Relaxed structures from a DFT study of these cases:
- an O vacancy with added 2 H near the interface of SiO2 on the polar faces of 4H-SiC
- an O vacancy near the interface of SiO2 on the polar faces of 4H-SiC

They can include metastable forms and reference structures, such as a clean host or a free molecule. Learned potentials proposed many of the starting structures, and made any amorphous part.

A periodic cell (C91H10O62Si120, charge +2), relaxed in r2SCAN:
283
Lattice="11.0972 0 0 -0.4268 11.089 0 -0.8096 0.6209 25.9901" pbc="T T T"
C 4.079 4.627 0.492
C 4.953 1.623 0.616
C 3.194 7.616 0.625
C 10.881 0.088 0.742
C 7.988 1.028 0.714
C 1.907 2.369 0.744
C 0.994 5.296 0.716
C 6.181 6.85 0.69
C 8.305 9.012 0.697
C 2.332 10.546 0.734
C 10.041 3.041 0.764
C 7.053 3.877 0.762
C 9.2 6.052 0.808
C 0.203 8.271 0.798
C 5.325 9.802 0.772
Si 3.645 2.887 1.226
Si 2.774 5.84 1.175
Si 6.62 2.162 1.332
Si 5.76 5.116 1.292
Si 4.905 8.073 1.339
Si 1.911 8.803 1.345
Si 7.056 10.308 1.268
Si 1.482 0.652 1.376
Si 0.629 3.569 1.376
Si 8.755 4.302 1.386
Si -0.208 6.569 1.437
Si 7.875 7.306 1.357
Si 10.007 9.481 1.383
Si 4.056 11.032 1.35
Si 9.655 1.353 1.482
C 2.765 5.83 3.12
C 1.484 0.654 3.249
C 6.609 2.135 3.219
C 3.636 2.884 3.151
C 5.743 5.097 3.187
C 7.89 7.305 3.232
C 4.894 8.058 3.214
C 1.919 8.793 3.225
C 7.049 10.297 3.183
C 4.047 11.023 3.226
C 9.619 1.373 3.314
C 0.634 3.598 3.25
C 8.75 4.34 3.254
C -0.21 6.557 3.285
C 10.015 9.508 3.256
Si 5.324 3.371 3.838
Si 2.355 4.112 3.82
Si 4.463 6.326 3.826
Si 6.606 8.557 3.84
Si 6.184 0.415 3.856
Si 3.199 1.165 3.853
Si 0.224 1.883 3.916
Si 8.311 2.616 3.885
Si 10.458 4.829 3.892
Si 7.451 5.578 3.855
Si 1.509 7.058 3.853
Si 9.594 7.79 3.892
Si 3.62 9.294 3.864
Si 0.632 10.013 3.882
Si 8.74 10.738 3.897
C 6.176 0.402 5.749
C 5.321 3.365 5.74
C 2.351 4.11 5.732
C 7.449 5.58 5.745
C 4.461 6.328 5.728
C 1.501 7.059 5.747
C 6.598 8.551 5.737
C 3.192 1.158 5.756
C 0.209 1.883 5.79
C 8.304 2.615 5.766
C 10.45 4.834 5.77
C 9.592 7.793 5.772
C 3.615 9.29 5.758
C 0.629 10.015 5.774
C 8.731 10.741 5.777
Si 1.489 0.655 6.407
Si 9.586 1.381 6.389
Si 6.592 2.123 6.38
Si 3.62 2.878 6.389
Si 0.647 3.613 6.385
Si 8.734 4.345 6.377
Si 5.736 5.096 6.365
Si 2.77 5.829 6.387
Si -0.21 6.563 6.377
Si 7.87 7.312 6.369
Si 4.891 8.053 6.376
Si 1.914 8.784 6.395
Si 10.017 9.518 6.404
Si 7.021 10.264 6.399
Si 4.043 11.012 6.394
C 7.862 7.318 8.246
C 1.481 0.656 8.299
C 9.579 1.378 8.264
C 6.581 2.114 8.266
C 3.615 2.871 8.293
C 0.646 3.613 8.266
C 8.731 4.344 8.256
C 5.727 5.098 8.252
C 2.761 5.827 8.288
C -0.212 6.568 8.255
C 4.887 8.05 8.274
C 1.908 8.784 8.288
C 10.012 9.522 8.29
C 7.014 10.266 8.293
C 4.034 11.007 8.295
Si 6.992 3.845 8.848
Si 9.162 6.101 8.838
Si 7.873 0.905 8.921
Si 4.882 1.637 8.948
Si 1.91 2.386 8.934
Si 10.039 3.094 8.858
Si 4.034 4.593 8.928
Si 1.052 5.332 8.919
Si 6.162 6.817 8.9
Si 3.188 7.552 8.926
Si 0.198 8.287 8.911
Si 8.295 9.032 8.911
Si 5.307 9.77 8.932
Si 2.331 10.509 8.928
Si -0.663 11.253 8.916
C 10.045 3.084 10.723
C 6.977 3.835 10.704
C 9.155 6.107 10.691
C 7.87 0.909 10.836
C 4.031 4.592 10.844
C 1.045 5.329 10.835
C 6.157 6.816 10.806
C 3.185 7.553 10.839
C 0.189 8.282 10.808
C 8.287 9.032 10.81
C 5.299 9.77 10.846
C 2.32 10.509 10.826
C -0.673 11.261 10.814
C 4.873 1.634 10.887
C 1.901 2.392 10.85
Si 8.725 4.342 11.118
Si 1.464 0.66 11.431
Si 5.763 5.078 11.409
Si -0.264 6.547 11.413
Si 7.873 7.287 11.404
Si 1.89 8.783 11.44
Si 10.004 9.528 11.406
Si 9.579 1.414 11.456
Si 6.598 2.15 11.464
Si 3.594 2.882 11.519
Si 0.596 3.608 11.468
Si 2.756 5.827 11.468
Si 4.89 8.046 11.483
Si 7.011 10.266 11.451
Si 4.011 10.983 11.502
C 8.727 4.328 12.846
C 1.46 0.657 13.305
C 5.801 5.066 13.302
C -0.296 6.52 13.325
C 7.885 7.259 13.312
C 1.866 8.777 13.329
C 9.998 9.543 13.281
C 7.004 10.266 13.348
C 9.568 1.442 13.437
C 6.607 2.161 13.409
C 0.554 3.611 13.435
C 2.77 5.84 13.38
C 4.898 8.04 13.448
C 4.001 10.965 13.447
C 3.57 2.898 13.504
Si 7.624 5.425 13.822
Si 8.343 2.866 13.897
Si 10.183 4.779 13.873
Si 4.535 6.279 13.947
Si 1.409 7.05 13.921
Si 9.582 7.8 13.866
Si 0.594 10.017 13.899
Si 8.714 10.773 13.93
Si 6.156 0.414 13.983
Si 3.142 1.128 14.012
Si 0.2 1.861 14.002
Si 5.338 3.396 13.988
Si 6.644 8.515 13.983
Si 2.237 4.178 14.056
Si 3.537 9.202 14.075
C 8.709 4.392 15.172
H 1.267 7.115 15.375
O 9.522 7.947 15.506
O 6.043 0.414 15.616
O 5.509 3.605 15.633
O 4.74 6.139 15.595
O 6.965 8.571 15.63
O 0.624 10.161 15.565
O 8.72 10.535 15.573
O 2.903 0.988 15.665
O 0.371 1.632 15.686
O 1.996 4.471 15.686
O 3.285 8.943 15.728
Si 8.469 9.022 16.117
Si 1.453 0.505 16.221
H 8.69 4.435 16.257
Si 5.173 4.894 16.545
H 10.366 1.719 17.088
Si 2.401 5.105 17.114
Si 6.196 0.78 17.154
O 2.437 6.729 17.195
Si 3.093 8.211 17.165
O 7.419 1.814 17.338
O 3.875 4.53 17.462
O 6.252 5.29 17.689
O 8.736 9.012 17.699
O 4.864 1.518 17.76
O 4.577 8.157 17.817
O 1.035 11.398 17.868
O 9.998 1.545 17.971
O 6.019 10.469 17.962
O 2.114 9.055 18.247
O 1.499 4.521 18.335
Si 8.59 2.186 18.38
O 8.71 3.803 18.531
O 8.904 6.521 18.717
Si 5.562 9.093 18.673
Si 8.425 8.046 18.936
Si 1.265 10.219 18.95
Si 4.558 2.269 19.15
O 6.833 8.237 19.222
Si 5.86 5.095 19.284
O 2.953 2.502 19.403
O 5.416 3.552 19.501
Si 8.679 5.104 19.492
Si 1.87 3.701 19.678
O 8.153 1.488 19.785
H 4.836 6.023 19.75
O 4.639 9.525 19.947
O 9.364 8.634 20.148
H 2.637 0.806 20.197
O 7.214 5.254 20.162
O 2.399 10.919 20.218
O 4.986 1.188 20.293
O 0.531 2.992 20.25
O 9.806 4.91 20.634
Si -0.778 9.847 20.557
Si 4.156 10.807 20.726
O 2.441 4.685 20.862
O 9.471 11.098 21.124
Si 8.735 1.206 21.251
Si -0.518 3.66 21.314
O 9.531 2.521 21.748
O 1.061 6.764 21.722
O -0.118 9.191 22.102
O 7.465 0.854 22.209
Si 1.685 5.295 22.166
O 4.623 10.674 22.241
O 0.419 4.301 22.492
Si 0.233 7.605 22.806
H -0.088 9.89 22.818
Si 5.718 11.556 23.114
O 9.959 6.863 23.197
O 2.557 5.591 23.485
O 5.262 1.616 23.785
O 8.902 4.446 24.063
O 1.149 7.975 24.051
O 4.036 3.697 24.167
O 0.024 11.14 24.248
O 2.648 1.546 24.316
O 9.83 2.009 24.303
O 5.103 5.973 24.298
O 3.96 8.163 24.252
O 6.685 8.257 24.253
O 2.418 10.103 24.297
O 8.746 10.344 24.295
O 6.21 10.679 24.346
Si 9.597 5.882 24.473
Si 3.69 5.183 24.604
Si 4.087 2.21 24.727
Si 5.35 7.495 24.82
Si 2.493 8.562 24.793
Si 7.349 9.652 24.849
Si 1.529 11.298 24.896
Si 9.662 11.598 24.883
Si 8.85 3.109 25.032
O 7.497 2.12 25.294
O -0.071 5.716 25.257
O 8.531 6.741 25.338
H 1.015 3.004 25.639
H 6.28 4.491 25.657
H -0.636 8.842 25.694
H 4.485 10.428 25.671

A periodic cell (C91H10O62Si120, charge +4), relaxed in r2SCAN:
283
Lattice="11.0972 0 0 -0.4268 11.089 0 -0.8096 0.6209 25.9901" pbc="T T T"
C 4.073 4.636 0.499
C 4.941 1.638 0.642
C 3.187 7.628 0.621
C 7.973 1.049 0.725
C 0.984 5.31 0.714
C 6.174 6.866 0.689
C 8.307 9.037 0.68
C 2.33 10.562 0.749
C 10.861 0.124 0.774
C 1.898 2.389 0.753
C 10.024 3.065 0.777
C 7.046 3.896 0.767
C 9.199 6.078 0.804
C 0.201 8.293 0.793
C 5.321 9.819 0.77
Si 3.638 2.905 1.233
Si 2.767 5.855 1.164
Si 6.605 2.184 1.34
Si 5.75 5.13 1.29
Si 4.892 8.088 1.328
Si 1.914 8.818 1.34
Si 7.043 10.337 1.267
Si 1.492 0.675 1.387
Si 0.619 3.59 1.377
Si 8.746 4.33 1.385
Si -0.21 6.588 1.431
Si 7.868 7.315 1.351
Si 10.01 9.497 1.379
Si 4.051 11.047 1.357
Si 9.633 1.389 1.498
C 2.761 5.846 3.121
C 6.606 2.156 3.228
C 3.63 2.903 3.16
C 5.74 5.115 3.191
C 7.887 7.325 3.228
C 4.891 8.074 3.211
C 1.917 8.807 3.225
C 7.048 10.314 3.183
C 4.047 11.039 3.234
C 1.48 0.673 3.257
C 9.612 1.397 3.327
C 0.628 3.615 3.256
C 8.746 4.364 3.259
C -0.211 6.576 3.284
C 10.011 9.527 3.251
Si 3.199 1.183 3.849
Si 5.32 3.391 3.836
Si 2.349 4.129 3.816
Si 7.447 5.598 3.85
Si 4.459 6.342 3.817
Si 1.507 7.073 3.845
Si 6.602 8.573 3.83
Si 6.182 0.436 3.851
Si 0.221 1.904 3.914
Si 8.306 2.641 3.886
Si 10.454 4.848 3.888
Si 9.593 7.806 3.882
Si 3.619 9.309 3.854
Si 0.634 10.029 3.871
Si 8.737 10.759 3.89
C 5.32 3.384 5.744
C 2.345 4.126 5.736
C 7.451 5.598 5.749
C 4.464 6.341 5.729
C 1.499 7.073 5.748
C 6.602 8.565 5.734
C 6.18 0.424 5.751
C 3.193 1.175 5.753
C 0.209 1.901 5.793
C 8.304 2.638 5.774
C 10.449 4.851 5.774
C 9.593 7.81 5.768
C 3.618 9.305 5.75
C 0.632 10.033 5.766
C 8.734 10.764 5.776
Si 1.492 0.671 6.387
Si 9.589 1.406 6.382
Si 6.592 2.147 6.373
Si 3.618 2.895 6.373
Si 0.642 3.629 6.381
Si 8.735 4.365 6.371
Si 5.74 5.109 6.359
Si 2.77 5.845 6.371
Si -0.212 6.579 6.369
Si 7.877 7.327 6.36
Si 4.893 8.067 6.356
Si 1.918 8.8 6.373
Si 10.021 9.537 6.38
Si 7.023 10.281 6.377
Si 4.045 11.027 6.372
C 1.489 0.673 8.287
C 9.586 1.407 8.277
C 6.587 2.141 8.28
C 3.614 2.888 8.283
C 0.638 3.627 8.281
C 8.735 4.361 8.268
C 5.74 5.106 8.264
C 2.767 5.841 8.279
C -0.215 6.58 8.265
C 7.875 7.327 8.255
C 4.892 8.065 8.259
C 1.915 8.799 8.27
C 10.02 9.541 8.269
C 7.018 10.281 8.275
C 4.04 11.021 8.278
Si 7.876 0.914 8.888
Si 4.877 1.65 8.913
Si 1.914 2.401 8.914
Si 10.027 3.129 8.875
Si 7.018 3.869 8.863
Si 4.038 4.608 8.907
Si 1.064 5.347 8.9
Si 9.164 6.098 8.851
Si 6.165 6.835 8.875
Si 3.193 7.567 8.9
Si 0.207 8.308 8.877
Si 8.306 9.054 8.875
Si 5.311 9.784 8.902
Si 2.337 10.522 8.899
Si -0.65 11.266 8.88
C 9.16 6.098 10.75
C 7.877 0.915 10.813
C 1.91 2.406 10.84
C 10.024 3.126 10.801
C 7.02 3.86 10.772
C 4.04 4.604 10.831
C 1.062 5.341 10.82
C 6.164 6.834 10.781
C 3.193 7.566 10.819
C 0.202 8.304 10.77
C 8.304 9.059 10.773
C 5.307 9.782 10.819
C 2.328 10.522 10.799
C -0.648 11.266 10.785
C 4.861 1.642 10.857
Si 8.733 4.378 11.277
Si 7.873 7.334 11.344
Si 1.485 0.67 11.407
Si 9.604 1.389 11.373
Si 6.573 2.136 11.378
Si 0.627 3.625 11.449
Si 5.756 5.107 11.379
Si 2.771 5.846 11.449
Si -0.226 6.582 11.36
Si 1.902 8.799 11.406
Si 10.021 9.535 11.371
Si 7.014 10.268 11.416
Si 3.602 2.9 11.5
Si 4.894 8.061 11.45
Si 4.014 10.985 11.469
C 8.709 4.243 13.198
C -0.254 6.568 13.247
C 7.898 7.327 13.225
C 10.027 9.535 13.247
C 1.477 0.672 13.276
C 5.79 5.09 13.275
C 1.878 8.794 13.292
C 7.013 10.267 13.314
C 9.616 1.356 13.405
C 6.547 2.101 13.353
C 0.594 3.614 13.429
C 2.78 5.853 13.368
C 4.909 8.05 13.406
C 3.998 10.957 13.406
C 3.6 2.91 13.49
Si 8.272 2.525 13.558
Si 10.401 4.889 13.833
Si 7.498 5.628 13.76
Si 9.604 7.814 13.829
Si 4.524 6.31 13.941
Si 1.442 7.085 13.9
Si 0.618 10.031 13.886
Si 8.729 10.699 13.915
Si 6.13 0.355 13.967
Si 3.164 1.133 13.986
Si 0.24 1.859 13.999
Si 5.352 3.412 13.98
Si 6.637 8.538 13.951
Si 3.546 9.204 14.035
Si 2.283 4.189 14.067
C 8.816 4.832 14.825
H 1.24 7.132 15.346
O 9.533 7.92 15.457
O 0.651 10.187 15.542
O 8.734 10.492 15.549
O 6.054 0.408 15.579
O 2.938 1.005 15.625
O 5.617 3.638 15.594
H 8.58 4.072 15.579
O 4.79 6.149 15.564
O 6.983 8.537 15.579
O 0.403 1.643 15.662
O 1.976 4.465 15.67
O 3.323 8.919 15.66
Si 8.48 8.979 16.11
Si 1.501 0.521 16.212
Si 5.205 4.905 16.537
Si 6.231 0.711 17.145
H 10.428 1.721 17.127
Si 2.408 5.091 17.114
O 2.459 6.712 17.107
Si 3.125 8.184 17.101
O 7.463 1.749 17.291
O 3.89 4.507 17.383
O 6.279 5.289 17.671
O 8.756 8.933 17.675
O 4.891 1.402 17.753
O 4.581 8.139 17.779
O 1.158 11.462 17.845
O 6.104 10.373 17.867
O 10.022 1.456 17.964
O 2.126 9.064 18.086
O 1.511 4.547 18.338
Si 8.615 2.112 18.369
O 8.739 3.733 18.472
Si 5.591 9.046 18.648
O 8.952 6.448 18.669
Si 8.4 7.946 18.893
Si 1.63 10.338 18.892
Si 4.565 2.191 19.141
O 6.809 8.084 19.112
O 2.998 2.557 19.257
Si 5.898 5.009 19.27
O 5.516 3.445 19.391
Si 8.721 5.032 19.453
Si 1.9 3.666 19.662
H 0.112 10.079 19.723
O 8.178 1.382 19.756
H 4.844 5.893 19.756
O 4.787 9.533 19.95
O 7.259 5.185 20.127
O 0.549 2.943 20.197
O 9.184 8.586 20.165
O 2.46 10.655 20.224
O 4.949 1.136 20.302
O 9.833 4.835 20.597
Si 4.067 10.744 20.705
O 2.458 4.612 20.878
Si 10.074 9.669 20.885
Si 8.645 1.19 21.274
Si -0.488 3.587 21.28
O 9.231 10.937 21.414
O 9.541 2.452 21.706
O 1.074 6.675 21.73
O -0.146 9.027 22.043
O 7.356 0.917 22.209
Si 1.679 5.222 22.172
O 4.547 10.631 22.237
O 0.42 4.207 22.483
Si 0.248 7.598 22.76
Si 5.618 11.529 23.079
O 9.972 6.837 23.187
H 8.913 10.35 23.287
O 2.533 5.508 23.508
O 5.218 1.56 23.837
O 1.168 7.913 24.039
O 8.833 4.492 24.087
O 4.113 3.695 24.203
O 6.668 8.231 24.243
O 9.781 2.077 24.301
O 5.083 5.976 24.297
O 3.951 8.188 24.255
O 2.386 10.111 24.31
O 8.751 10.365 24.255
O 6.22 10.672 24.295
O 0.007 11.247 24.317
O 2.626 1.584 24.354
Si 9.594 5.906 24.466
Si 3.683 5.166 24.607
Si 4.074 2.212 24.756
Si 5.312 7.488 24.816
Si 2.464 8.562 24.77
Si 7.256 9.614 24.867
Si 1.526 11.319 24.903
Si 10.151 0.66 24.954
Si 8.791 3.165 25.047
O 7.471 2.137 25.311
O -0.089 5.689 25.27
O 8.557 6.804 25.342
H 1.016 3.027 25.646
H 6.264 4.508 25.662
H -0.62 8.856 25.688
H 4.464 10.452 25.668

A periodic cell (C91H10O62Si120, charge +4), relaxed in r2SCAN:
283
Lattice="11.0972 0 0 -0.4268 11.089 0 -0.8096 0.6209 25.9901" pbc="T T T"
C 4.038 4.636 0.495
C 4.906 1.642 0.649
C 3.162 7.631 0.614
C 7.95 1.04 0.713
C 0.941 5.28 0.689
C 6.152 6.859 0.694
C 8.269 9.032 0.69
C 2.306 10.565 0.745
C 10.841 0.117 0.755
C 1.87 2.389 0.751
C 9.992 3.043 0.766
C 7.011 3.884 0.763
C 9.19 6.046 0.768
C 0.18 8.294 0.786
C 5.292 9.819 0.767
Si 3.605 2.911 1.235
Si 2.746 5.876 1.167
Si 6.563 2.177 1.341
Si 5.715 5.135 1.289
Si 7.83 7.35 1.35
Si 4.863 8.095 1.325
Si 1.892 8.835 1.335
Si 7.01 10.328 1.263
Si 1.446 0.667 1.371
Si 0.573 3.568 1.384
Si 8.714 4.305 1.382
Si -0.235 6.622 1.442
Si 9.966 9.514 1.37
Si 4.014 11.051 1.352
Si 9.616 1.365 1.493
C 2.739 5.843 3.118
C 6.591 2.149 3.226
C 3.611 2.902 3.16
C 5.721 5.109 3.188
C 7.878 7.314 3.223
C 4.875 8.07 3.208
C 1.901 8.807 3.222
C 9.998 9.523 3.25
C 7.032 10.311 3.182
C 4.031 11.035 3.232
C 1.463 0.673 3.251
C 9.595 1.391 3.325
C 0.608 3.611 3.256
C 8.728 4.357 3.252
C -0.226 6.57 3.276
Si 5.299 3.39 3.841
Si 2.329 4.129 3.821
Si 4.442 6.343 3.823
Si 6.583 8.576 3.834
Si 6.161 0.433 3.86
Si 3.178 1.183 3.851
Si 0.203 1.898 3.92
Si 8.289 2.635 3.891
Si 10.433 4.844 3.892
Si 7.428 5.594 3.856
Si 1.495 7.083 3.854
Si 9.574 7.816 3.891
Si 3.601 9.313 3.86
Si 0.616 10.035 3.874
Si 8.72 10.758 3.896
C 3.186 1.174 5.749
C 5.313 3.381 5.739
C 2.337 4.126 5.732
C 7.443 5.595 5.747
C 4.456 6.34 5.725
C 1.49 7.074 5.745
C 6.596 8.562 5.73
C 3.611 9.304 5.748
C 6.173 0.422 5.751
C 0.202 1.9 5.792
C 8.297 2.636 5.772
C 10.44 4.851 5.77
C 9.587 7.808 5.766
C 0.626 10.033 5.763
C 8.728 10.762 5.775
Si 1.488 0.67 6.396
Si 9.586 1.403 6.392
Si 6.589 2.144 6.384
Si 3.612 2.892 6.38
Si 0.636 3.626 6.39
Si 8.73 4.362 6.381
Si 5.735 5.104 6.367
Si 2.764 5.841 6.38
Si -0.217 6.576 6.38
Si 7.874 7.322 6.369
Si 4.888 8.064 6.365
Si 1.913 8.799 6.382
Si 10.019 9.536 6.389
Si 7.02 10.279 6.387
Si 4.04 11.026 6.382
C 1.49 0.676 8.283
C 9.587 1.409 8.274
C 6.588 2.143 8.277
C 3.615 2.891 8.278
C 0.638 3.629 8.278
C 8.737 4.362 8.265
C 5.741 5.106 8.259
C 2.767 5.843 8.273
C -0.214 6.581 8.262
C 7.879 7.328 8.25
C 4.894 8.066 8.254
C 1.917 8.801 8.266
C 10.022 9.542 8.265
C 7.021 10.282 8.271
C 4.042 11.024 8.274
Si 7.881 0.916 8.899
Si 4.881 1.653 8.923
Si 1.917 2.404 8.923
Si 10.031 3.13 8.888
Si 7.023 3.87 8.873
Si 4.041 4.609 8.915
Si 1.067 5.349 8.91
Si 9.168 6.097 8.861
Si 6.17 6.836 8.881
Si 3.197 7.568 8.908
Si 0.211 8.309 8.886
Si 8.31 9.055 8.884
Si 5.315 9.786 8.908
Si 2.341 10.524 8.906
Si -0.647 11.268 8.889
C 9.171 6.099 10.749
C 7.888 0.919 10.807
C 1.92 2.414 10.832
C 10.034 3.13 10.799
C 7.032 3.863 10.767
C 4.051 4.61 10.824
C 1.072 5.346 10.816
C 6.177 6.837 10.77
C 3.204 7.571 10.811
C 0.212 8.308 10.766
C 8.316 9.062 10.769
C 5.319 9.787 10.809
C 2.34 10.527 10.791
C -0.639 11.271 10.778
C 4.872 1.649 10.85
Si 8.744 4.381 11.296
Si 1.497 0.676 11.409
Si 9.616 1.393 11.39
Si 6.586 2.14 11.389
Si 5.768 5.112 11.381
Si -0.214 6.588 11.37
Si 7.885 7.338 11.351
Si 4.91 8.065 11.45
Si 1.912 8.806 11.413
Si 10.034 9.542 11.38
Si 7.026 10.274 11.422
Si 3.612 2.907 11.509
Si 0.637 3.631 11.459
Si 2.783 5.854 11.457
Si 4.027 10.992 11.474
C 8.727 4.247 13.198
C -0.235 6.578 13.248
C 7.918 7.332 13.22
C 10.048 9.544 13.243
C 1.498 0.682 13.256
C 6.568 2.109 13.342
C 5.809 5.096 13.263
C 1.896 8.807 13.285
C 7.031 10.276 13.305
C 9.636 1.364 13.393
C 0.612 3.626 13.417
C 2.799 5.865 13.363
C 4.936 8.054 13.377
C 4.021 10.968 13.392
C 3.618 2.92 13.481
Si 8.293 2.53 13.574
Si 10.423 4.899 13.841
Si 7.514 5.637 13.767
Si 9.623 7.827 13.834
Si 4.547 6.321 13.937
Si 1.464 7.101 13.908
Si 0.641 10.052 13.898
Si 8.75 10.708 13.917
Si 6.15 0.365 13.973
Si 3.178 1.138 13.99
Si 0.269 1.867 14.009
Si 5.372 3.42 13.979
Si 6.659 8.548 13.95
Si 3.577 9.21 14.016
Si 2.299 4.2 14.071
C 8.833 4.839 14.823
H 1.26 7.151 15.352
O 4.84 6.155 15.545
O 9.548 7.929 15.453
O 0.67 10.224 15.534
O 8.749 10.499 15.537
O 6.09 0.44 15.574
O 2.959 1.015 15.608
O 0.448 1.681 15.631
O 5.663 3.652 15.579
H 8.611 4.081 15.585
O 7.006 8.545 15.566
O 3.409 8.891 15.608
O 1.99 4.496 15.66
Si 8.502 8.993 16.123
Si 1.512 0.563 16.246
Si 5.241 4.913 16.535
Si 6.312 0.739 17.148
Si 2.443 5.125 17.106
O 2.526 6.738 17.076
Si 3.21 8.215 17.089
O 7.619 1.696 17.241
O 3.916 4.509 17.351
O 5.011 1.516 17.73
O 6.314 5.295 17.66
O 4.678 8.125 17.739
O 8.783 8.965 17.672
O 1.644 0.428 17.842
O 6.133 10.39 17.853
O 2.279 9.162 17.981
O 10.07 1.457 18.1
O 1.546 4.581 18.328
Si 8.65 2.146 18.409
O 8.788 3.775 18.407
H -0.268 1.748 18.618
O 9.002 6.477 18.605
Si 5.643 9.052 18.641
Si 8.465 7.979 18.909
Si 1.548 10.276 18.895
Si 4.624 2.229 19.145
O 6.86 8.09 19.096
O 3.056 2.617 19.268
Si 5.95 5.055 19.273
O 5.533 3.508 19.436
Si 8.775 5.072 19.392
H 0.282 9.8 19.431
Si 1.94 3.705 19.653
H 4.91 5.964 19.745
O 8.022 1.589 19.805
O 4.857 9.539 19.95
O 7.326 5.226 20.102
O 0.582 2.957 20.168
O 9.236 8.572 20.171
O 2.508 10.663 20.164
O 5 1.143 20.267
O 9.884 4.852 20.541
Si 4.065 10.753 20.645
O 2.44 4.684 20.871
Si -0.484 3.593 21.249
Si 8.554 1.25 21.289
O 9.022 10.987 21.332
Si 9.214 9.394 21.553
O 9.545 2.48 21.698
O 1.045 6.756 21.751
Si 1.639 5.29 22.147
O -0.427 9.047 22.22
O 4.51 10.663 22.206
O 7.261 1.086 22.266
H 8.101 8.874 22.349
O 0.41 4.24 22.462
Si 0.164 7.657 22.765
Si 5.573 11.535 23.066
O 9.958 6.739 23.173
O 2.503 5.537 23.506
O 5.16 1.517 23.903
O 8.781 4.449 24.098
O 1.118 7.929 24.06
O 4.094 3.706 24.219
O 9.741 2.029 24.306
O 5.071 5.985 24.314
O 3.933 8.19 24.266
O 6.693 8.214 24.314
O 2.392 10.133 24.33
O 6.149 10.628 24.272
O -0.018 11.224 24.33
O 2.558 1.621 24.381
Si 9.563 5.846 24.426
O 8.704 10.377 24.35
Si 3.658 5.184 24.576
Si 2.433 8.572 24.738
Si 4.022 2.216 24.751
Si 5.308 7.509 24.805
Si 7.302 9.669 24.812
Si 1.483 11.325 24.881
Si 9.626 11.63 24.874
Si 8.768 3.105 25.025
O 7.418 2.121 25.327
O -0.13 5.708 25.295
O 8.57 6.763 25.36
H 0.981 3.025 25.645
H 6.232 4.49 25.658
H -0.647 8.865 25.681
H 4.455 10.452 25.663
